DFT results

PET-OMat-S (machine-learned potential) run on Ga2Al4N3As3 (No. 156) finished: C44 = 40.52 GPa, ν_H = 0.299, empirical Vickers hardness estimate = 6.225 GPa, speed of sound (longitudinal, polycrystalline) = 5.793 km/s, shear sound speed (polycrystalline) = 3.102 km/s, θ_D from the mean sound velocity = 404.3 K